Computed values

Formula & Case & Functional & Remark & V$_{bi}$ at D = 0 (top electron barrier minus bottom) [V] \\
\hline
MFM capacitor at V = 0 (film: Pca21 ZrO$_2$ (111), both electrodes: Ru (0001)) & 6 cation planes thick, hcp Ru strained to fit the film, abrupt single-domain model, polarization counted from cubic fluorite, with 1/2 O removed and 1/2 F added for each outermost cation at its top interface & RPBE on r2SCAN+rVV10 geometries & not checked against measurements; such voltages were far off in lab checks, mostly with the wrong sign & -0.13 \\
MFM capacitor at V = 0 (film: Pca21 Hf$_{0.5}$Zr$_{0.5}$O$_2$ (001), both electrodes: Mo (110)) & 8 cation planes thick, ordered alloy, bcc Mo strained to fit the film, abrupt single-domain model, polarization counted from cubic fluorite, with Ta in place of the metal of the electrode's first plane at its top interface & PBEsol on r2SCAN+rVV10 geometries & not checked against measurements; such voltages were far off in lab checks, mostly with the wrong sign & -0.24 \\